Simulation summary

## extra In atom in low-density amorphous SiO2, charge state +2, E_F at midgap, averaged over the lowest-energy site of each cell
DD-PBE0 on r2SCAN geometries results
remark: not checked against measurements; the glass is a bond-switching model
E_sol (ref. free In atom): 0.56 eV

## amorphous HfO2 with 6.7 OH/nm², reaction AlMe3 → AlMe2* + Me* (AlMe3 = trimethylaluminium), at a gas pressure of 10 Pa, in a 1.19 nm² simulation cell
transition-state theory on ωB97M-V//r2SCAN+rVV10 results
remark: r2SCAN+rVV10 missed its lab check on sticking probabilities; one patch of a glass that a learned potential made; with estimated vibrations
log10 of the first-order rate constant for reaction of the adsorbed species, in s⁻¹, at 250 °C: 6.6

## an adatom of Co on free-standing monolayer h-BN
r2SCAN+rVV10 results
remark: not checked against measurements
binding energy of the free neutral atom to the sheet (positive if bound): 0.76 eV

## clean tungsten (110) surface, reaction Si(nBu)(OH)3 → C4H11O3Si* + H* (by C-H scission; Si(nBu)(OH)3 = butyltrihydroxysilane), 1.13 nm² supercell
optB88-vdW//r2SCAN+rVV10 results
remark: not checked against measurements
energy change from isolated reactants to adsorbed products, surface annealed: -1.95 eV